DFT results

hexagonal tungsten carbide (space group No. 187), freestanding [2-1-10]-oriented nanowire, 0.85 nm in diameter,, periodic W8C8 cell of 16 atoms, competing spin-polarized solution, site moments reaching 0.22 μ_B and adding up to 0.18 μ_B per cell
functional: r2SCAN
remark: magnetic here, unlike the bulk, perhaps spuriously; functionals differ widely on its moments; its moments gain little, and may vanish with more k-points
energy per 16-atom cell above the magnetic state with local moments of up to 0.21 μB totaling 0.31 μB: -0.003 eV

tetragonal niobium phosphide (space group No. 109), freestanding [100]-oriented nanowire, 0.99 nm in diameter,, periodic Nb8P8 cell of 16 atoms, competing spin-polarized solution, site moments reaching 0.52 μ_B and adding up to 0.49 μ_B per cell
functional: RPBE on rescaled r²SCAN geometries
energy per 16-atom cell above the magnetic state with local moments of up to 0.5 μB totaling 0.66 μB: 0.007 eV